DFT results

r²SCAN run on Na₃Co(BO₃)₂ in #2 finished: net magnetization = 0.0 μB per atom
HSE run on TlTaO3 in R3m finished: theoretical band-gap energy = 2.2 eV
GGA-PBE run on MnCu₂ intermetallic in #227 finished: maximum local magnetic moment = 3.81 μB, net magnetization = 0.00 T, magnitude of the spin polarization at the Fermi level = 0.0 %, ferromagnetic stabilization energy relative to the lowest competing magnetic order = -238 meV per magnetic atom
r²SCAN run on titanium tantalum vanadium carbide TiTaV₂C₄ in #139 finished: net magnetization = 0.0 μB per atom